Calculated properties

compound, symmetry, theory, remark, result
Na2CaSnCl6, R3, r2SCAN+rVV10, -, cell volume per atom 26.4 Å³ per atom
PdPt5Cu2, I4/mmm, PET-OMat-S (machine-learned potential), -, bulk modulus 203 GPa
cubic Heusler Mn3Ga, -, DFT-r2SCAN, not the ground state, mean Fermi velocity ⟨v_F⟩ 3.535 10⁵ m/s
K2NaRhH6, P-3m1, BLYP, -, mean clamped-ion dielectric constant 2.647; static refractive index n(0) averaged over directions 1.627; optical anisotropy Δn (n_e − n_o) -0.026
Cu6SnMoSe4S4, Imm2, DFT-HSE06, -, effective mass of electrons 0.21 m_0
La2AuSb, P4/mmm, AM05, -, calculated band-gap energy 0.00 eV
LiInO2, R-3m, TM, -, effective mass of electrons 0.32 m_0
SbInO3, Pna21, DFT-PBEsol, -, ΔH_f -1.42 eV/atom